DFT results

When Zn2LaBiO6 (#148) is calculated with DD-r2SCANH, the calculated smallest direct gap is 4.227 eV.
When 2H-LiTaSe2 is calculated with optB88-vdW, the calculated smallest direct gap is 1.375 eV.
When CdHg2S2Se (R3m) is calculated with HSE12s, the calculated smallest direct gap is 0.728 eV.
When C7H6ClNO2 (#2) (at 6 GPa) is calculated with r²SCAN, the calculated smallest direct gap is 3.487 eV.